Simulation summary

We ran r²SCANh on Cd$_{3}$HgTe$_{4}$ in P$\bar{4}$3m and found that its magnetic moment per atom is 0.00 Bohr magnetons per atom.

We ran hybrid DFT (HSE06) on Ag$_{2}$BaGeS$_{4}$ in I$\bar{4}$2m and found that its calculated minimum direct band gap is 2.08 eV and its calculated band gap including spin-orbit coupling is 1.64 eV. Experiment gives it a band gap of 2.12 eV (tetragonal).

When the NbMgN$_{2}$(10$\bar{1}$4) surface in P6$_{3}$/mmc is calculated with DFT (r2SCAN), the work function φ is 3.49 eV.

When Ru$_{3}$Si in P4/mmm is calculated with DFT (r2SCAN), the magnetic moment per atom is 0.00 Bohr magnetons per atom.

When Ba2Cu2HfS5 in C2/m is calculated with DFT (r2SCAN), the K$_{0}$ is 60 GPa.

When La3Sb2S in Fddd is calculated with r²SCAN+rVV10, the calculated band gap is 0.00 eV.

When the wurtz-stannite HgAg$_{2}$GeS$_{4}$(010) surface (slab: large) is calculated with the study of adsorption in HSE06 (starting from r²SCAN's structures), the CO adsorption energy (HSE06) is -0.22 eV.

We ran the study of a defect in DD-RSH-CAM (with r²SCAN's lattice and size correction) on the H interstitial in Zn$_{4}$MgSe$_{5}$ in P3m1 and found that its E$_{A}$ − E$_{VBM}$ of the defect (DD-RSH-CAM) is 1.92 eV, its deepest defect level from the nearest band edge (DD-RSH-CAM) is 1.29 eV, its depth of the hydrogen interstitial donor level below the conduction band edge, from DD-RSH-CAM is 1.29 eV and its DD-RSH-CAM formation energy of H_i⁺ at the VBM referenced to H$_{2}$ gas is 0.29 eV.

When the VScO$_{3}$(111) surface in Ibca (on: cation) is calculated with r²SCAN+U, the adsorption energy E$_{ads}$ of NH$_{3}$ on a surface metal or metalloid cation is -1.00 eV.

We ran a fit to the RPA's screening (on r²SCAN's bands) on AgSbSe in Pnma and found that its range-separation parameter of the model dielectric function is 1.15 Å⁻¹.

When Zn16TiW7O32 in P1 (no spin) is calculated with r²SCAN+U, the mean atomic volume is 13.4 Å3/atom.

We ran RPA on RPBE's orbitals, for r²SCAN's lowest face on Al$_{3}$ZnHf$_{2}$ in R$\bar{3}$m and found that its RPA surface energy is 1.82 J/m².

We ran r²SCAN+rVV10 on the (320) surface of orthorhombic ZnGeN2 in Pna21 (remark: may be polar) and found that its surface energy is 2.24 J/m².

We ran DFT (r2SCAN) on Mg4Ti5OsO16 in P1 and found that its magnetic moment per atom is 0.00 Bohr magnetons per atom.

When GeSiTe$_{3}$ in P1 is calculated with r²SCAN+rVV10, the K$_{0}$ is 13 GPa.

We ran DFT (r2SCAN) on the NaCl-type mercury polonide(311) surface and found that its surface energy is 0.18 J/m².

We ran r²SCAN+rVV10 on Sn$_{2}$CuCoZr$_{2}$ in P3m1 and found that its E$_{f}$ is -0.49 eV/atom.

We ran DFT (r2SCAN) on the Pt$_{3}$MgO$_{6}$(021) surface in Cmmm (remark: on (021), with the saddle 1.10 eV below the gas) and found that its activation barrier E$_{a}$ for dissociating gaseous H$_{2}$O on the surface with the exchange-correlation functional employed is 0.00 eV.

When Er<sub>3</sub>InSe<sub>2</sub> in Immm is calculated with DFT (r2SCAN), the mean atomic volume is 24.9 Å3/atom.

When AlNi$_{4}$La in Cmmm is calculated with DFT (r2SCAN), the magnetic moment per atom is 0.00 Bohr magnetons per atom.

We ran r²SCAN+rVV10 on the WZnN$_{2}$(0001) surface in P6$_{3}$mc and found that its surface energy is 2.32 J/m².

We ran r²SCAN+rVV10 on SrGe$_{2}$P$_{2}$ in P4$_{2}$mc and found that its magnetic moment per atom is 0.00 Bohr magnetons per atom.

We ran r²SCAN+rVV10 on the (01-15) surface of PbSn2As2 in R-3m and found that its work function φ is 3.95 eV.

When Fe2Ni3 in I4/mmm is calculated with DFT (r2SCAN), the K$_{0}$ is 200 GPa.